{"compound": "CaRh2GaSi", "space_group": "I4mm", "system": "Sn substituting for Ga, 1 in 5", "method": "r2SCAN+D3(BJ)", "density of states within about 0.4 eV of the Fermi energy [states/eV per atom]": 0.365}